Computed values

GeSiO4 in C2 (-0.75% uniaxial strain along [100]) was studied in GGA-PBE, where its longest distance from Si to its first shell of neighbours equals 1.648 Å and its mean transverse strain equals 0.208 %.
Within PET-OMat-S+D3(BJ) (machine-learned potential), wurtzite MgS is found to have a bulk modulus of 60 GPa. When MgS (Fm-3m) is measured, the bulk modulus is 78.9 GPa.
BaPbZr₂O₆ in Amm2 was studied in MACE-MPA-0 (machine-learned potential) (remark: without LO-TO splitting), where its top optical phonon equals 701 cm⁻¹.
Co₄GaGe₃ in Pmc2₁ (at a pressure of 6 GPa) was studied in GGA-PBE, where its density of states within about 0.4 eV of the Fermi level equals 0.789 states/eV per atom.
Within PET-OMat-S (machine-learned potential), Te₂SeO₉ in P3̄m1 (at a pressure of 16 GPa) is found to have a volume of 12.2 Å³ per atom.
Within PBE0@PBE, 2H-WSe₂ in P6₃/mmc is found to have a computed smallest direct gap of 2.854 eV. As measured, it has a smallest direct gap of 1.71 eV (2H, 77 K, A exciton transition energy, exciton binding not added).
AlB2-type NbB₂ was studied in PET-OMat-S (machine-learned potential), where its volume equals 9.3 Å³ per atom.
Mo₄S₃Se₅ in Pm (uniaxial [100] strain of -1%) was studied in PET-OMAD-S+D3(BJ) (machine-learned potential), where its volume equals 17.8 Å³ per atom.